When Sb on the Se site (SbSe) in Nb₂Se₉ [#2] (2i Wyckoff site with reduced coordinates (0.08, 0.84, 0.17)) is calculated with r2SCAN+rVV10 with HSE06 band edges (remark: further charges may be stable), the unpaired electrons (charge 0) is 1 and the unpaired electrons (charge -1) is 0.00.
When Sc on the Ga site (ScGa) in Sr₂ScGaS₅ [#36] is calculated with r2SCAN with HSE06 band edges (remark: further charges may be stable), the unpaired electrons (charge +4) is 0.00, the unpaired electrons (charge +1) is 1 and the unpaired electrons (charge 0) is 0.00.
We ran r2SCAN with HSE06 band edges on Ti on the Y site (TiY) in alpha-Y₂TiO₅ (direct coordinates 0.14 0.25 0.56, Wyckoff symbol 4c) and found that its unpaired electrons (charge +2) is 1, its unpaired electrons (charge +1) is 0.00, its unpaired electrons (charge 0) is 1 and its unpaired electrons (charge -1) is 0.00.
We ran r2SCAN with HSE06 band edges on Nb on the W site (NbW) in tetragonal Sr₂CaWO₆ (remark: The perfect crystal gains by a distortion that a defect or a carrier set off in another calculation, so it is probably unstable at 0 K, and these numbers are for the undistorted form) and found that its unpaired electrons (charge +1) is 0.00, its unpaired electrons (charge 0) is 1 and its unpaired electrons (charge -1) is 0.00.
When interstitial Ag in anatase TiO2 [I41/amd] is calculated with r2SCAN with HSE06 band edges (remark: further charges may be stable), the unpaired electrons (charge +3) is 0.00, the unpaired electrons (charge +2) is 1 and the unpaired electrons (charge +1) is 0.00.
When V on Zr's site in KCuZrS3 [Cmcm] is calculated with r2SCAN with HSE06 band edges, the unpaired electrons (charge +1) is 0.00, the unpaired electrons (charge 0) is 1, the unpaired electrons (charge -1) is 2 and the unpaired electrons (charge -2) is 3.
We ran r2SCAN with HSE06 band edges on Si on Mg's site in MgSiP2 [Pna21] (remark: further charges may be stable) and found that its unpaired electrons (charge +2) is 0.00, its unpaired electrons (charge +1) is 1 and its unpaired electrons (charge 0) is 0.00.
When H in an interstitial position (Hᵢ) in alpha-cristobalite germania is calculated with r2SCAN with HSE06 band edges, the unpaired electrons (charge +1) is 0.00, the unpaired electrons (charge 0) is 1 and the unpaired electrons (charge -1) is 0.00.
When Bi on the Y site (BiY) in Y₃BiO₇ [#2] (2i Wyckoff site with reduced coordinates (0.46, 0.99, 0.25)) is calculated with r2SCAN with HSE06 band edges (remark: further charges may be stable), the unpaired electrons (charge +2) is 0.00, the unpaired electrons (charge +1) is 1 and the unpaired electrons (charge 0) is 0.00.
When a missing Cu atom (VCu) in AgCuGa₂O₄ [#187] is calculated with r2SCAN with HSE06 band edges, the unpaired electrons (charge 0) is 1 and the unpaired electrons (charge -1) is 0.00.
When S on the As site (SAs) in zinc diarsenide [#96] (8b site (0.0, 0.98, 0.87)) is calculated with r2SCAN with HSE06 band edges, the unpaired electrons (charge +1) is 0.00, the unpaired electrons (charge 0) is 1 and the unpaired electrons (charge -1) is 0.00.
We ran r2SCAN+rVV10 with HSE06 band edges on a missing S atom (VS) in 4H-tin disulfide [#186] (site at 0 0 0.12, multiplicity 2, Wyckoff letter a) (remark: further charges may be stable) and found that its unpaired electrons (charge +2) is 0.00, its unpaired electrons (charge +1) is 1 and its unpaired electrons (charge 0) is 0.00.